First-principles data

According to ωB97M-V//ωB97X-D3(BJ), gaseous HfH2Cl2 (name: dichlorodihydridohafnium) has a H 1s component of the MO emptied upon vertical ionization of 65 %, a Hf 5d component of the MO emptied upon vertical ionization of 26 %, an ionized-orbital character not attributable to occupied free-atom shells (vertical ionization) of 5 % and a root-mean-square (RMS) radius of the orbital from which the electron is removed in vertical ionization of 1.7 angstrom.
At the ωB97M-V//ωB97X-D3(BJ) level, gaseous CdH2 (name: cadmium dihydride) shows a H 1s component of the MO emptied upon vertical ionization of 95 %, an ionized-orbital character not attributable to occupied free-atom shells (vertical ionization) of 4 % and a root-mean-square (RMS) radius of the orbital from which the electron is removed in vertical ionization of 1.9 angstrom.